Computed values

With HSE06, we obtain for ZrO₂:La,Al (P21/c monoclinic), La on 3.12% and Al on 3.12% of cation sites, compensating vacancies on 1.56% of O sites (fully relaxed, single Zr₃₀LaAlO₆₃ SQS) a mean strain-clamped static permittivity, electronic plus ionic of 20.1, an ε_min^S (static, smallest principal value) of 17.3, an intermediate principal static dielectric constant at constant strain of 21.0 and an ε_max^S (static, largest principal value) of 21.9.

With r²SCAN with a full core hole, we obtain for an O atom (neighbours Ga at 1.89 Å (which has 4 O), Zn at 1.96 Å (4 O), Zn at 2.04 Å (4 O), Zn at 2.09 Å (5 O); 2.46 Å from the defect) at an O vacancy (charge +2; the missing O was bonded to 1 In and 3 Zn; nearest metals Zn at 2.0 Å, Zn at 2.3 Å, In at 2.4 Å, Zn at 2.6 Å and Zn at 3.3 Å) in amorphous In-Ga-Zn-O (In:Ga:Zn = 1:1:4) (1 eV broadening applied, energy calibrant: measured ZnO peak) (remark: such values missed their lab check; a learned potential made the glass) an O K-edge absorption onset at a cross section of 0.25 Mb of 532.34 eV, a center of gravity of the O K-edge absorption from 528 to 548 eV of 538.50 eV, an oxygen K-edge absorption peak energy (1st of 2 peaks) of 535.5 eV and an O K-edge NEXAFS peak energy (2nd peak out of 2) of 543.3 eV.

Calculations on one triplet O2 molecule in amorphous SiBCN with 8% H (modelled as Si28B24N54C8H10) with PBE0-D3(BJ) on r²SCAN+rVV10 geometries (remark: not checked against measurements; the glass is a bond-switching model; the search can miss sites where the gas takes an electron or reacts; for the intact gas, which may also react with the glass; may be too low, as a cell with no path isn't counted; in some cells another electronic state may be lower, or the gas reacts beyond the saddle, or counted from a lower form of the glass, or the gas is partly an ion, which semilocal DFT favours, or some of the gas's spin passes to the glass) yield a gas permeation barrier, taken as the maximum insertion energy along the easiest path through the glass with respect to the free gas (median of 4 supercells) of 1.21 eV.

With r²SCAN+rVV10, we obtain for the reaction [C4H12NSi]* + Mo(CO)6 → [C4H12NSi]Mo(CO)5* + CO at a full inhibitor layer of bis(dimethylamino)dimethylsilane (bound by SiMe2(NMe2)2 + H* → SiC4H12N* + C2H7N; 1.8 per nm²) on a-Al₂O₃ with an OH site density of 7.2 sites/nm² (simulation cell cross-section 1.11 nm²) (remark: not checked against measurements; an unconfirmed saddle; one patch of a glass that a learned potential made; the slab has a lower form) a saddle-point energy relative to the isolated reactants of 1.35 eV and a transition-state energy relative to the adsorbed state of 1.89 eV.

With RPBE//rev-vdW-DF2, we obtain for the elementary step *SiI₂OCH(CH₂N(CH₃)₂)(CH₃) → *SiIOCH(CH₂N(CH₃)₂)(CH₃) + *I over NiSi₂(111) (Si-terminated) (remark: not checked against measurements) a ΔEr (each adsorbed species calculated separately) of -0.09 eV.

Calculations on the reaction O-H* + Ru(dmpd)2 → O-Ru(dmpd)* + Hdmpd (Ru(dmpd)2 = bis(2,4-dimethylpentadienyl)ruthenium) on amorphous WO₃ with 4.1 OH/nm² (model of the native oxide on W) (1.46 nm² periodic slab, gas held at 10 Pa) with transition-state theory on optB88-vdW//r²SCAN+rVV10 (remark: not checked against measurements; one patch of a glass that a learned potential made) yield an Ea,des of the gaseous product at 250 °C (Arrhenius) of 1.00 eV and a 250 °C desorption rate constant of the gaseous product, as log10(k/s⁻¹) of 10.3.

Calculations on an In atom (with a share of the trapped electrons; neighbours O at 2.12, 2.16 and 2.19 Å; nearest metal Zn at 2.78 Å; 2.99 Å from the defect) at interstitial H (charge -1; as a hydroxyl; nearest metals Zn at 2.5 Å, In at 2.6 Å, In at 2.8 Å, In at 2.9 Å and In at 2.9 Å) in amorphous ternary oxide containing indium and zinc in a mole ratio of 5 to 1 with r²SCAN ΔSCF (remark: not checked against measurements; a learned potential made the glass; it may ionize in a larger cell; metals trap two of the electrons, and in HSE06 such forms are almost never as stable as charge +1; includes a lasting rearrangement of the glass; without the cell's charged background, about 0.2 eV higher per unit of positive charge) yield an In 3d XPS binding energy shift vs. the mean over In atoms in the defect-free film of -0.57 eV.

Calculations on the exchange reaction MoO₂F₂(g) + AlH₃(g) → MoH(O)₂F(g) + AlH₂F(g) with transition-state theory with Eckart tunneling on PW6B95-D3(BJ)//ωB97X-D3(BJ) (remark: not checked against measurements; in ωB97M-V at 300 °C it's limited by collisions, so only an upper bound; overstated, as the saddle lies below the reactants; the pair may be trapped as a complex; a second search found a slower path, over a saddle) yield a log₁₀ of the rate coefficient in cm³ molecule⁻¹ s⁻¹ at 100 °C in the high-pressure limit of -9.4, a log₁₀ of the rate coefficient in cm³ molecule⁻¹ s⁻¹ at 200 °C in the high-pressure limit of -9.3, a log₁₀ of the rate coefficient in cm³ molecule⁻¹ s⁻¹ at 300 °C in the high-pressure limit of -9.3 and a log₁₀ of the rate coefficient in cm³ molecule⁻¹ s⁻¹ at 400 °C in the high-pressure limit of -9.2.

Calculations on P_W in the outermost atomic layer of W(100) with RPBE on rescaled rev-vdW-DF2 geometries (remark: the same calculation in rev-vdW-DF2 missed its lab check on pure metals; metastable, as the impurity lies lower away from the site) yield an energy change on replacing one tungsten atom with phosphorus drawn from gaseous PH₃ less 3/2 H₂, the removed atom going to solid tungsten of -1.73 eV and a segregation energy relative to the equivalent site 4.6 Å below the surface (negative if this site is favored) of -3.70 eV.

With r²SCAN+rVV10, we obtain for oxygen-deficient antipolar Pbca HfO₂ with cation fractions of 6.25% Y and 6.25% Sc compensated by vacancies at 3.12% of the oxygen positions (fully relaxed, single Hf₂₈Y₂Sc₂O₆₂ SQS) an effective coordination of Y atoms of 6.9, a mean bond distance of Y to its bonded neighbours of 2.289 angstrom, an effective coordination of Hf atoms of 6.5, a mean bond distance of Hf to its bonded neighbours of 2.121 angstrom, an effective coordination of Sc atoms of 6.3 and a mean bond distance of Sc to its bonded neighbours of 2.137 angstrom.

With PBE0-D3(BJ)//ωB97X-D3(BJ), we obtain for the vapor-phase elimination of atomic F from C₃F₆ to give CF₂CFCF₂ (parent molecule: hexafluoropropene) (remark: not checked against measurements) a BDE at 0 K of 4.80 eV.

With r²SCAN ΔSCF on r²SCAN+rVV10 geometries, we obtain for an O atom (bonded to Mo, and to Mg of the surface; O-Mo 1.71 Å, O-surface Mg 2.18 Å) of intact adsorbed MoO2Cl2 on bare MgO (100) substrate (adsorbed at an areal density of 0.71/nm²) (remark: not checked against measurements; a bond of the surface opens; less sure, as electrons probably drifted into a level that the hole pulls down) a chemical shift ΔEb of the oxygen 1s binding energy relative to oxygen bonded to molybdenum in MoO₂Cl₂ vapour of -2.61 eV and a final-state term of ΔBE(O 1s) vs. gas-phase MoO₂Cl₂ (reference O bonded to Mo) of -1.29 eV.